First-principles data

## the aqueous equilibrium [MoO(O2)2(H2O)2] ⇌ [MoO(O2)2(OH)]⁻ + H2O + H⁺, ligand, in any protonation state: peroxide
LC-ωPBE-D3(BJ)/SMD//B3LYP-D4 with no outer waters and a literature proton hydration energy results
remark: the same calculation in ωB97M-V/SMD missed its lab check; the method's mean absolute error on like measurements is 4.1 log units
pKa at 25 °C: -2.6

## the aqueous equilibrium [Zn(C2O4)(H2O)4] ⇌ [Zn(C2O4)(OH)(H2O)2]⁻ + H2O + H⁺, ligand, in any protonation state: oxalate
ωB97M-V/SMD//B3LYP-D4 with no outer waters and a literature proton hydration energy results
remark: this method missed its lab check; the method's mean absolute error on like measurements is 4.1 log units
pKa at 25 °C: 7.9
standard Gibbs energy of reaction at 25 °C: 44.8 kJ/mol

## ionization of aqueous C5H8O2 to C5H7O2⁻ and H⁺, ligand, in any protonation state: acetylacetonate
ωB97M-V/C-PCM//B3LYP-D4 with no outer waters and a literature proton hydration energy results
remark: the same calculation in ωB97M-V/SMD missed its lab check
pKa at 25 °C: 14.7

## ionization of aqueous C6H9N3O2 to C6H8N3O2⁻ and H⁺, ligand, in any protonation state: L-histidinate
PBE0-D3(BJ)/SMD//B3LYP-D4 with 12 explicit outer waters results
remark: the method's mean absolute error on like measurements is 1.6 log units
pKa at 25 °C: 8.8

## the aqueous equilibrium [Ta(OH)3(H2O)3]²⁺ ⇌ [Ta(OH)4(H2O)2]⁺ + H⁺
DLPNO-CCSD(T)/CBS//B3LYP-D4 plus ωB97M-V/SMD solvation with no outer waters and a literature proton hydration energy results
remark: the same calculation in ωB97M-V/SMD missed its lab check; the method's mean absolute error on like measurements is 4.4 log units
pKa at 25 °C: -7.6

## ionization equilibrium [Ge(C3H2O4)(OH)3(H2O)]⁻ ⇌ H⁺ + [Ge(C3H2O4)(OH)4]²⁻ in water, ligand, in any protonation state: malonate
ωB97M-V/C-PCM//B3LYP-D4 with no outer waters and a literature proton hydration energy results
remark: the same calculation in ωB97M-V/SMD missed its lab check
pKa at 25 °C: 6.1

## [As(OH)2(H2O)]⁺(aq) = [As(OH)3](aq) + H⁺(aq)
ωB97M-V/SMD//B3LYP-D4 with no outer waters and a literature proton hydration energy results
remark: this method missed its lab check; the method's mean absolute error on like measurements is 4.1 log units
pKa at 25 °C: -10.3
standard Gibbs energy of reaction at 25 °C: -58.6 kJ/mol

## [Ru(NO3)(H2O)5]⁺(aq) = [Ru(NO3)(OH)(H2O)4](aq) + H⁺(aq), ligand, in any protonation state: nitrate
PBE0-D3(BJ)/SMD//B3LYP-D4 with no outer waters and a literature proton hydration energy results
remark: the same calculation in ωB97M-V/SMD missed its lab check; the method's mean absolute error on like measurements is 4.1 log units
pKa at 25 °C: 12.8

## reaction [NbO(H3SiO4)(OH)2(H2O)2](aq) ⇌ [NbO(H3SiO4)(OH)3(H2O)]⁻(aq) + H⁺(aq), ligand, in any protonation state: silicate
PBE0-D3(BJ)/SMD//B3LYP-D4 with 12 explicit outer waters results
remark: the same calculation in ωB97M-V/SMD missed its lab check; the method's mean absolute error on like measurements is 2.2 log units
pKa at 25 °C: 5.6

## the aqueous equilibrium [MnCl3(H2O)2]⁻ ⇌ [MnCl3(OH)]²⁻ + H2O + H⁺
ωB97M-V/SMD//B3LYP-D4 with no outer waters and a literature proton hydration energy results
remark: this method missed its lab check; the method's mean absolute error on like measurements is 4.1 log units
pKa at 25 °C: 10.4
standard Gibbs energy of reaction at 25 °C: 59.4 kJ/mol

## aqueous-phase deprotonation reaction C4H8NO4⁺ → C4H7NO4 + H⁺, ligand, in any protonation state: L-aspartate
ωB97M-V/C-PCM//B3LYP-D4 with no outer waters and a literature proton hydration energy results
remark: the same calculation in ωB97M-V/SMD missed its lab check
pKa at 25 °C: -1.3

## aqueous-phase deprotonation reaction CH6N⁺ → CH5N + H⁺, ligand, in any protonation state: methylamine
ωB97M-V/SMD//B3LYP-D4 with 12 explicit outer waters plus a DLPNO-CCSD(T) correction found without them results
remark: the method's mean absolute error on like measurements is 1.0 log units
pKa at 25 °C: 10.5

## reaction [ZrCl2(OH)2(H2O)2](aq) ⇌ [ZrCl2(OH)3(H2O)]⁻(aq) + H⁺(aq)
r2SCAN-D4/SMD//B3LYP-D4 with no outer waters and a literature proton hydration energy results
remark: the same calculation in ωB97M-V/SMD missed its lab check; the method's mean absolute error on like measurements is 4.0 log units
pKa at 25 °C: 4.9

## [VOF2(HF)(H2O)2]⁺(aq) = [VOF3(H2O)2](aq) + H⁺(aq)
ωB97M-V/SMD//B3LYP-D4 with no outer waters and a literature proton hydration energy results
remark: this method missed its lab check; the method's mean absolute error on like measurements is 4.1 log units
pKa at 25 °C: -20.0
standard Gibbs energy of reaction at 25 °C: -114.1 kJ/mol

## [V(OH)2(H2O)4]⁺(aq) = [V(OH)3(H2O)3](aq) + H⁺(aq)
PBE0-D3(BJ)/SMD//B3LYP-D4 with 12 explicit outer waters results
remark: the same calculation in ωB97M-V/SMD missed its lab check; the method's mean absolute error on like measurements is 2.2 log units
pKa at 25 °C: 5.1

## ionization of [Ir(OH)2(H2O)4]²⁺ in water to H⁺ and the conjugate base [Ir(OH)3(H2O)3]⁺
PBE0-D3(BJ)/SMD//B3LYP-D4 with 12 explicit outer waters results
remark: the same calculation in ωB97M-V/SMD missed its lab check; the method's mean absolute error on like measurements is 2.2 log units
pKa at 25 °C: 0.3